DFT results

With optB88-vdW//rev-vdW-DF2, we obtain for tmm adsorbed on Al/Cu-terminated η2-CuAl(001) (axes b < c < a) (tmm: trimethylenemethane) (remark: the same calculation in rev-vdW-DF2 missed its lab check) an E$_{form}$ using CH$_{4}$ gas and H$_{2}$ gas as references of 2.13 eV.
With HISS, we obtain for a near-interface oxygen interstitial in SiO$_{2}$/4H-SiC(11-20) (1.1 Å into the 4H-SiC from interface 2, bonded to 2 Si at charge 0, bonded to 2 Si at charge -2, Fermi level at the VBM of 4H-SiC, against O2 molecules) (remark: one site in one model; the defect moves or rebonds away from this site; not checked against measurements) an E$_{form}$(q = 0) of 0.42 eV.
With optB88-vdW//rev-vdW-DF2, we obtain for SiClOCH(CH3)2 adsorbed on Si/Ti-terminated Ti5Si3(0001) (remark: the same calculation in rev-vdW-DF2 missed its lab check; the program warned about an electronic state) a formation energy relative to CH$_{4}$(g), H$_{2}$O(g), SiH$_{4}$(g), HCl(g) and H$_{2}$(g) of -1.98 eV.
Calculations on adsorbed C2 on the mixed Ru/Si-terminated (110) surface of CsCl-type RuSi with a precoverage of 14.4 Si atoms per nm² (lateral cell area: 0.97 nm²) with optB88-vdW//rev-vdW-DF2 (remark: the same calculation in rev-vdW-DF2 missed its lab check on clean surfaces) yield an E$_{form}$ using CH$_{4}$ gas and H$_{2}$ gas as references of 3.91 eV and a change in adsorbate binding energy from the clean surface (positive = weakened, negative = strengthened) of -0.32 eV.
Calculations on interstitial Ga near the a-SiO$_{2}$/a-InGaZnO$_{4}$ interface in structure model 2 (0.9 Å into the amorphous InGaZnO4 from interface 2, bonded to 5 O at charge +3, bonded to 3 O + 1 Si at charge +1, Fermi level at the VBM of amorphous InGaZnO4, against α-Ga) with r2SCAN (remark: one site in one model; includes a wider rearrangement of the stack; not checked against measurements) yield an E$_{form}$(q = +1) of -1.43 eV.
With HSE06, we obtain for a Ga vacancy near the interface of pseudomorphic In0.5Ga0.5As on InP(001) (8.1 Å into the In0.5Ga0.5As from interface 1, at a site bonded to 4 As, Fermi level at the VBM of In0.5Ga0.5As, against α-Ga) (remark: one site in one model; a hybrid's energy for a metal is a doubtful reference; not checked against measurements) an E$_{form}$(q = -2) of 4.35 eV and an E$_{form}$(q = -3) of 4.88 eV.
With rev-vdW-DF2, we obtain for oxygen adatom on chlorine-precovered rhodium (211) (5.6 × 10¹⁴ Cl atoms/cm²) (lateral cell area: 1.07 nm²) (remark: this method missed its lab check on clean surfaces) an E$_{form}$ using H$_{2}$O gas and H$_{2}$ gas as references of 0.98 eV and a change in adsorbate binding energy from the clean surface (positive = weakened, negative = strengthened) of 0.88 eV.
With rev-vdW-DF2, we obtain for Ru(CH3C(CH)CHC(CH2)CH3) adsorbed on Ru(10-15) precovered with 13.3 O per nm² (1.35 nm² cell) (remark: this method missed its lab check on clean surfaces; the layer rearranges into a higher form than its reference, and a lower one may exist; the search may have missed a lower arrangement of the layer) a ΔE$_{f}$ (vs. Ru(s), CH$_{4}$(g), H$_{2}$(g)) of 7.07 eV.
Calculations on CHNH2 adsorbed on Al/Ru-terminated RuAl(110) with rev-vdW-DF2 (remark: this method missed its lab check) yield a ΔE$_{form}$ with CH$_{4}$, NH$_{3}$ and H$_{2}$ gases as the energy reference of 0.65 eV.
Calculations on CH2CC adsorbed on Hf/N-terminated HfN(100) with r2SCAN+rVV10//rev-vdW-DF2 (remark: the same calculation in rev-vdW-DF2 missed its lab check) yield an E$_{form}$ using CH$_{4}$ gas and H$_{2}$ gas as references of 3.93 eV.
With r2SCAN, we obtain for an O vacancy near the interface of HfO2/SiO2 on Si(001) (model 2) (2.8 Å into the amorphous SiO2 from interface 3, the second interface of SiO2 with HfO2, at a site bonded to 2 Si, Fermi level at the VBM of Si, against O2 molecules) (remark: one site in one model; the carrier is trapped on other atoms nearby; its rebonding leaves an atom further out short of a bond; the defect moves or rebonds away from this site; not converged with the cell's size; not checked against measurements) an E$_{form}$(q = +1) of 7.91 eV.
With optB88-vdW//rev-vdW-DF2, we obtain for cyclo[C(CH3)N(CH3)SiN(CH3)] adsorbed on Ni(111) (remark: the same calculation in rev-vdW-DF2 missed its lab check) an E$_{f}$ (vs. CH$_{4}$(g), NH$_{3}$(g), SiH$_{4}$(g), H$_{2}$(g)) of 2.42 eV.
Calculations on a near-interface interstitial H atom in the HfO$_{2}$-on-GaAs(110) stack (0.0 Å into the GaAs from interface 2, the lower (110) face of GaAs against HfO2, bonded to 1 H at charge +1, bonded to 1 Hf at charge -1, Fermi level at the VBM of GaAs, against H2 molecules) with HISS (remark: one site in one model; the defect moves or rebonds away from this site; not checked against measurements) yield an E$_{form}$(q = +1) of -0.29 eV and an E$_{form}$(q = 0) of 1.20 eV.
With r2SCAN+rVV10//rev-vdW-DF2, we obtain for the Ti(CH$_{3}$CH(CH$_{3}$)OH)(NH$_{2}$) adsorbate on the (N,Ti)-terminated TiN(100) slab (remark: the same calculation in rev-vdW-DF2 missed its lab check; some starts fell apart, so it may be short-lived) a formation energy relative to Ti(s), CH$_{4}$(g), H$_{2}$O(g), NH$_{3}$(g) and H$_{2}$(g) of 1.41 eV.
Calculations on HCOO adsorbed on Ir(111) precovered with 1.9 (EtCp) per nm² (1.61 nm² cell) with RPBE//rev-vdW-DF2 (remark: the same calculation in rev-vdW-DF2 missed its lab check on clean surfaces) yield a ΔE$_{form}$ with H$_{2}$O, CH$_{4}$ and H$_{2}$ gases as the energy reference of 2.09 eV.
Calculations on CCHCHCC adsorbed on Si-terminated Mo5Si3(110) with RPBE//rev-vdW-DF2 (remark: the same calculation in rev-vdW-DF2 missed its lab check) yield an E$_{form}$ using CH$_{4}$ gas and H$_{2}$ gas as references of 8.22 eV.
Calculations on N at the O site near the SiO$_{2}$-on-GaN polar-face interfaces (1.3 Å into the amorphous SiO2 from interface 1, the Ga face, (0001), of GaN against SiO2, at a site bonded to 1 Ga + 1 Si, Fermi level at the VBM of GaN, against N2 molecules and O2 molecules) with HSE06 (remark: one site in one model; not checked against measurements) yield an E$_{form}$(q = +1) of 4.08 eV, an E$_{form}$(q = 0) of 5.06 eV and an E$_{form}$(q = -1) of 7.11 eV.
With RPBE//rev-vdW-DF2, we obtain for SiHCH3 adsorbed on Ni/Si-terminated NiSi(010) (axes b < a < c) (remark: the same calculation in rev-vdW-DF2 missed its lab check; some starts fell apart, so it may be short-lived) a ΔE$_{form}$ with CH$_{4}$, SiH$_{4}$ and H$_{2}$ gases as the energy reference of -0.45 eV.
With optB88-vdW//rev-vdW-DF2, we obtain for atomic H adsorbed on Si-terminated NbSi$_{2}$(10-12) precovered with 9.8 Si per nm² (lateral cell area: 1.53 nm²) (remark: the same calculation in rev-vdW-DF2 missed its lab check on clean surfaces) a formation energy relative to H$_{2}$(g) of -0.48 eV and a change in adsorbate binding energy from the clean surface (positive = weakened, negative = strengthened) of -0.06 eV.
With HSE06, we obtain for interstitial O near the interfaces of Hf$_{0.5}$Zr$_{0.5}$O$_{2}$ on an interfacial SiO$_{2}$ layer on Si(001) (2.8 Å into the amorphous Hf0.5Zr0.5O2 from interface 2, the first interface of SiO2 with Hf0.5Zr0.5O2, bonded to 2 Hf + 1 Zr at charge -2, Fermi level at the VBM of Si, against O2 molecules) (remark: one site in one model; the defect moves or rebonds away from this site; not checked against measurements) an E$_{form}$(q = -2) of -2.28 eV.
With rev-vdW-DF2, we obtain for NiCp adsorbed on Al-terminated NiAl(100) (remark: this method missed its lab check) a ΔE$_{f}$ (vs. Ni(s), CH$_{4}$(g), H$_{2}$(g)) of 3.52 eV.
Calculations on an O vacancy near the interface of amorphous SiO2 on β-Ga2O3(-201) (0.9 Å into the β-Ga2O3 from interface 2, at a site bonded to 3 Ga, Fermi level at the VBM of β-Ga2O3, against O2 molecules) with r2SCAN (remark: one site in one model; not checked against measurements) yield an E$_{form}$(q = +1) of 3.23 eV and an E$_{form}$(q = 0) of 4.29 eV.
With PBEsol on r2SCAN geometries, we obtain for the neutral point defect Vac$_{\mathrm{Ni}}$ in nickel disilicide (NiSi$_{2}$) (Fm-3m) (chemical potentials bounded by the elemental phases or spontaneous vacancy formation, competing compounds not considered) (remark: not checked against measurements) an E$_{f}$ (Ni-rich) of 2.41 eV and an E$_{f}$ (Si-rich) of 1.05 eV.
With optB88-vdW//rev-vdW-DF2, we obtain for SiH$_{2}$I adsorbed on the F-precovered (14.5 nm⁻²), Si-terminated (112) surface of tetragonal MoSi$_{2}$ (lateral cell area: 1.24 nm²) (remark: the same calculation in rev-vdW-DF2 missed its lab check on clean surfaces; the surface itself rearranges; the layer rearranges into a higher form than its reference, and a lower one may exist; the layer has a lower arrangement that the search missed; may include a further rebuilding of the surface) a ΔE$_{form}$ with SiH$_{4}$, HI and H$_{2}$ gases as the energy reference of -0.83 eV and a change in adsorbate binding energy from the clean surface (positive = weakened, negative = strengthened) of 0.94 eV.